{"formula": "K3BAs2", "sg": "C2/c", "case": "temperature: 100", "xc": "Boltzmann equation in r²SCAN", "average lattice thermal conductivity at 100 K from the Boltzmann transport equation with r2SCAN [W m⁻¹ K⁻¹]": 2.05, "smallest eigenvalue of the κ_L tensor at 100 K (r2SCAN-BTE) [W m⁻¹ K⁻¹]": 1.59, "lattice thermal conductivity anisotropy ratio κ_max/κ_min at 100 K (BTE, r2SCAN)": 1.61, "average relative linewidth ⟨Γ/ω⟩ at 100 K from the r2SCAN phonon Boltzmann equation [%]": 1.64, "off-diagonal fraction κ_OD/κ_L at 100 K (BTE, r2SCAN) [%]": 5.14}
{"formula": "BaTi2O5 (barium titanium oxide)", "sg": "C2, #5", "case": "temperature: 100", "xc": "Boltzmann equation in r²SCAN", "average lattice thermal conductivity at 100 K from the Boltzmann transport equation with r2SCAN [W m⁻¹ K⁻¹]": 8.60, "smallest eigenvalue of the κ_L tensor at 100 K (r2SCAN-BTE) [W m⁻¹ K⁻¹]": 7.40, "lattice thermal conductivity anisotropy ratio κ_max/κ_min at 100 K (BTE, r2SCAN)": 1.26, "average relative linewidth ⟨Γ/ω⟩ at 100 K from the r2SCAN phonon Boltzmann equation [%]": 0.81, "off-diagonal fraction κ_OD/κ_L at 100 K (BTE, r2SCAN) [%]": 1.80}
{"formula": "delafossite AgLuO2", "case": "temperature: 100", "xc": "Boltzmann equation in r²SCAN", "average lattice thermal conductivity at 100 K from the Boltzmann transport equation with r2SCAN [W m⁻¹ K⁻¹]": 56.07, "smallest eigenvalue of the κ_L tensor at 100 K (r2SCAN-BTE) [W m⁻¹ K⁻¹]": 46.85, "lattice thermal conductivity anisotropy ratio κ_max/κ_min at 100 K (BTE, r2SCAN)": 1.59, "average relative linewidth ⟨Γ/ω⟩ at 100 K from the r2SCAN phonon Boltzmann equation [%]": 0.36, "off-diagonal fraction κ_OD/κ_L at 100 K (BTE, r2SCAN) [%]": 0.07}